DFT results

compound & case & theory & remark & result \\
\hline
amorphous In-Ga-Zn oxide (In:Ga:Zn = 2:1:2) & O atom (bonded to 2 In, 1 Ga and 1 Zn; 3.78 Å from the defect) at an O vacancy holding two H (charge +2; as one H on metal and a hydroxyl; the missing O was bonded to 1 In, 1 Ga and 2 Zn; nearest metals Zn at 1.8 Å, Zn at 2.0 Å, Ga at 2.2 Å, In at 2.9 Å and Zn at 3.3 Å) & HSE06 on r2SCAN geometries & such values missed their lab check; a learned potential made the glass; the sign means little, as η is near 1 & C_Q(¹⁷O) -3.35 MHz \\
amorphous InGaZnO4 (cooled at 270 K/ps) & O atom (bonded to 1 In, 1 Ga and 2 Zn; 2.78 Å from the defect) at an O vacancy holding two H (charge +2; as one H on metal and a hydroxyl; the missing O was bonded to 1 In, 1 Ga and 2 Zn; nearest metals Ga at 1.8 Å, Zn at 2.1 Å, In at 2.3 Å, Zn at 2.5 Å and Zn at 3.3 Å) & r²SCAN & such values missed their lab check; a learned potential made the glass; the sign means little, as η is near 1 & C_Q(¹⁷O) 2.99 MHz; η (EFG) 0.90 \\
amorphous In-Ga-Zn oxide (In:Ga:Zn = 1:1:4) & O atom (bonded to 1 Ga and 2 Zn; 3.02 Å from the defect) at an O vacancy (charge +2; the missing O was bonded to 2 Ga and 1 Zn; nearest metals Zn at 2.6 Å, Ga at 3.0 Å, Zn at 3.1 Å, Ga at 3.1 Å and In at 3.1 Å) & r²SCAN & such values missed their lab check; a learned potential made the glass; includes a lasting rearrangement of the glass & C_Q(¹⁷O) 5.06 MHz; η (EFG) 0.48 \\
amorphous In-Ga-Zn oxide (In:Ga:Zn = 4:2:3) & O atom (bonded to 1 In and 2 Zn; 3.52 Å from the defect) at an O vacancy holding one H (charge +1; as H on metal; the missing O was bonded to 3 In; nearest metals In at 2.0 Å, In at 2.2 Å, In at 2.2 Å, Ga at 3.0 Å and Zn at 3.1 Å) & HSE06 on r2SCAN geometries & such values missed their lab check; a learned potential made the glass & C_Q(¹⁷O) 4.35 MHz \\
amorphous InGaZnO_x (In/Ga/Zn molar ratio 3/1/2) & O atom (bonded to 3 In and 1 Ga at 1.88 to 2.29 Å), non-defective cell, melt-quench realization 5 & LAK on r2SCAN geometries & such values missed their lab check; a learned potential made the glass & C_Q(¹⁷O) 1.70 MHz \\
amorphous In-Zn-O with In:Zn = 1:1 & O atom (bonded to 3 In and 1 Zn; to 2 In and 1 Zn without the defect; 3.26 Å from the defect) at an O vacancy (charge +2; the missing O was bonded to 4 In; nearest metals In at 1.8 Å, In at 2.3 Å, In at 2.7 Å, In at 2.7 Å and In at 3.4 Å) & LAK on r2SCAN geometries & such values missed their lab check; a learned potential made the glass; the structure isn't a minimum in HSE06; includes a lasting rearrangement of the glass & C_Q(¹⁷O) 1.25 MHz \\
amorphous Ga-Zn-O with Ga:Zn = 2:1 & O atom (bonded to 3 Ga at 1.85 to 1.91 Å), non-defective cell, melt-quench realization 1 & HSE06 on r2SCAN geometries & such values missed their lab check; a learned potential made the glass & C_Q(¹⁷O) 5.38 MHz \\
Ga$_2$O$_3$ in the amorphous phase & O atom (neighbours Ga at 1.84 Å (which has 4 O), Ga at 1.87 Å (4 O), Ga at 2.08 Å (5 O); 3.33 Å from the defect) at an O vacancy (charge +2; the missing O was bonded to 3 Ga; nearest metals Ga at 2.2 Å, Ga at 2.3 Å, Ga at 2.7 Å, Ga at 3.3 Å and Ga at 3.8 Å) & HSE06 on r2SCAN geometries & such values missed their lab check; a learned potential made the glass & C_Q(¹⁷O) 5.52 MHz; η (EFG) 0.43 \\
amorphous InGaZnO_x (In/Ga/Zn molar ratio 1/3/2) & O atom (bonded to 1 In and 2 Ga at 1.86 to 2.19 Å), non-defective cell, melt-quench realization 5 & r²SCAN & such values missed their lab check; a learned potential made the glass; the sign means little, as η is near 1 & C_Q(¹⁷O) 2.49 MHz; η (EFG) 0.93 \\
amorphous InGaZnO_x (In/Ga/Zn molar ratio 1/2/1) & O atom (bonded to 3 Ga; 3.87 Å from the defect) at an O vacancy (charge 0; the missing O was bonded to 3 In; nearest metals In at 1.8 Å, In at 2.0 Å, In at 2.6 Å, Ga at 3.4 Å and Ga at 4.0 Å) & r²SCAN & such values missed their lab check; a learned potential made the glass; includes a lasting rearrangement of the glass & C_Q(¹⁷O) 6.01 MHz; η (EFG) 0.37 \\
amorphous Ga-Zn-O with Ga:Zn = 1:1 & O atom (bonded to 2 Ga and 1 Zn; 3.81 Å from the defect) at interstitial H (charge +1; as a hydroxyl; nearest metals Ga at 2.4 Å, Ga at 2.4 Å, Ga at 2.9 Å, Ga at 3.1 Å and Ga at 3.7 Å) & LAK on r2SCAN geometries & such values missed their lab check; a learned potential made the glass & C_Q(¹⁷O) 6.23 MHz \\
amorphous InGaZnO_x (In/Ga/Zn molar ratio 5/1/6) & O atom (bonded to 3 In and 1 Zn; 3.88 Å from the defect) at an O vacancy holding one H (charge +1; as H on metal; the missing O was bonded to 4 In; nearest metals In at 1.9 Å, In at 2.3 Å, In at 2.3 Å, In at 2.4 Å and In at 3.8 Å) & LAK on r2SCAN geometries & such values missed their lab check; a learned potential made the glass & C_Q(¹⁷O) -0.53 MHz \\
amorphous In-Zn oxide (In:Zn = 1:3) & O atom (bonded to 2 In and 2 Zn; 3.30 Å from the defect) at interstitial H (charge +1; as a hydroxyl; nearest metals Zn at 2.4 Å, Zn at 2.5 Å, Zn at 2.5 Å, Zn at 2.5 Å and In at 2.6 Å) & HSE06 on r2SCAN geometries & such values missed their lab check; a learned potential made the glass; the sign means little, as η is near 1 & C_Q(¹⁷O) 2.92 MHz \\
amorphous InGaZnO_x (In/Ga/Zn molar ratio 10/1/1) & O atom (bonded to 2 In and 1 Ga; 3.33 Å from the defect) at an O vacancy holding one H (charge -1; as H on metal; the missing O was bonded to 3 In; nearest metals In at 2.1 Å, In at 2.1 Å, In at 3.1 Å, In at 3.6 Å and Ga at 3.7 Å) & r²SCAN & such values missed their lab check; a learned potential made the glass; it may ionize in a larger cell; metals trap two of the electrons, and in HSE06 such forms are almost never as stable as charge +1; includes a lasting rearrangement of the glass & C_Q(¹⁷O) 5.25 MHz; η (EFG) 0.73 \\
amorphous In-Ga oxide (In:Ga = 2:1) & O atom (bonded to 4 In; 3.52 Å from the defect) at interstitial H (charge -1; as a hydroxyl; nearest metals In at 2.5 Å, Ga at 2.5 Å, In at 2.6 Å, In at 2.6 Å and In at 2.9 Å) & HSE06 on r2SCAN geometries & such values missed their lab check; a learned potential made the glass; it may ionize in a larger cell; metals trap two of the electrons, and in HSE06 such forms are almost never as stable as charge +1; includes a lasting rearrangement of the glass & C_Q(¹⁷O) 3.16 MHz \\
amorphous InGaZnO_x (In/Ga/Zn molar ratio 5/1/3) & O atom (bonded to 3 In; 3.38 Å from the defect) at an O vacancy holding one H (charge -1; as H on metal; the missing O was bonded to 1 Ga and 2 Zn; nearest metals In at 1.6 Å, In at 1.8 Å, Zn at 1.9 Å, Zn at 3.5 Å and In at 3.6 Å) & LAK on r2SCAN geometries & such values missed their lab check; a learned potential made the glass; it may ionize in a larger cell; metals trap two of the electrons, and in HSE06 such forms are almost never as stable as charge +1 & C_Q(¹⁷O) 3.80 MHz \\
amorphous InGaZnO_x (In/Ga/Zn molar ratio 3/1/1) & O atom (bonded to 1 In, 1 Ga and 1 Zn; 2.96 Å from the defect) at interstitial H (charge -1; as a hydroxyl; nearest metals Zn at 2.5 Å, Ga at 2.5 Å, Zn at 2.5 Å, In at 2.6 Å and In at 2.8 Å) & r²SCAN & such values missed their lab check; a learned potential made the glass; it may ionize in a larger cell; metals trap two of the electrons, and in HSE06 such forms are almost never as stable as charge +1; includes a lasting rearrangement of the glass & C_Q(¹⁷O) 4.64 MHz; η (EFG) 0.25 \\
amorphous InGaZnO_x (In/Ga/Zn molar ratio 2/2/1) & O atom (bonded to 1 In and 2 Ga at 1.82 to 2.24 Å), non-defective cell, melt-quench realization 2 & r²SCAN & such values missed their lab check; a learned potential made the glass & C_Q(¹⁷O) 4.52 MHz; η (EFG) 0.56 \\
amorphous In-Ga-O with In:Ga = 3:1 & O atom (bonded to 4 In at 2.09 to 2.25 Å), non-defective cell, melt-quench realization 4 & LAK on r2SCAN geometries & such values missed their lab check; a learned potential made the glass & C_Q(¹⁷O) -2.92 MHz \\
amorphous InGaZnO_x (In/Ga/Zn molar ratio 2/1/3) & O atom (bonded to 3 In and 1 Zn; 3.05 Å from the defect) at interstitial H (charge -1; as a hydroxyl; nearest metals Zn at 2.3 Å, Zn at 2.4 Å, Zn at 2.5 Å, In at 2.5 Å and Zn at 2.7 Å) & HSE06 on r2SCAN geometries & such values missed their lab check; a learned potential made the glass; it may ionize in a larger cell; metals trap two of the electrons, and in HSE06 such forms are almost never as stable as charge +1; includes a lasting rearrangement of the glass & C_Q(¹⁷O) 2.13 MHz \\
amorphous In-Ga oxide (In:Ga = 1:1) & O atom (bonded to 2 In and 1 Ga; 3.07 Å from the defect) at interstitial H (charge -1; as H on metal; nearest metals In at 1.8 Å, Ga at 2.7 Å, In at 2.8 Å, Ga at 2.9 Å and Ga at 3.1 Å) & HSE06 on r2SCAN geometries & such values missed their lab check; a learned potential made the glass; usually not the lowest form at this charge & C_Q(¹⁷O) 5.67 MHz \\
amorphous InGaZnO_x (In/Ga/Zn molar ratio 4/1/1) & O atom (bonded to 2 In, 1 Ga and 1 Zn; 2.68 Å from the defect) at interstitial H (charge -1; as H on metal; nearest metals In at 1.8 Å, Zn at 2.1 Å, In at 2.6 Å, Zn at 2.8 Å and In at 3.0 Å) & LAK on r2SCAN geometries & such values missed their lab check; a learned potential made the glass; usually not the lowest form at this charge & C_Q(¹⁷O) 2.66 MHz \\